Simulation summary

DFT-r2SCAN gives the bcc Mo Σ11 (113)[1-10] symmetric tilt grain boundary containing Cr (one segregated atom for every 0.99 nm² of boundary) (remark: this method missed its lab check) a segregation energy from a substitutional site in bulk Mo (negative if bound) (most stable site) of -0.78 eV. RPBE gives zinc at the coincidence-lattice interface of molybdenum (110) with the titanium-terminated (111) face of TiN (1 solute per 0.98 nm², 14:13 surface unit cell match, twist angle 0.8°, TiN strain 0.2% and -2.7%) (remark: not checked against measurements; an idealized interface, with no sites tried inside the TiN) a segregation energy from a substitutional site in bulk Mo (negative if bound) (most stable site) of -0.30 eV.